According to ωB97X-D3(BJ), the homogeneous gas-phase protolytic reaction between Al(CH3)2Cl and HBr producing Al(CH3)2Br and HCl has an Al–Br internuclear separation for the new bond in the first-listed product of 2.27 Å, a BO_Mayer(Al–Br) of the new bond in product 1 of 1.12, a net atomic charge of Al in the first product by Hirshfeld partitioning of 0.55 e, an interatomic distance R(H-Cl) of the newly created bond in the second product of 1.28 Å and a Mayer's bond order for the new hydrogen-chlorine bond in the second-listed product of 0.99.
According to ωB97X-D3(BJ), the post-reaction complex of the ligand exchange Ta(CH3)3Br2 + Al(CH3)3 → Ta(CH3)4Br + Al(CH3)2Br in the gas phase (spin-zero state) has an Al–Br separation for the bond created by the reaction of 2.43 Å and an Al-Br Mayer bond order (bond formed by the reaction) of 0.65.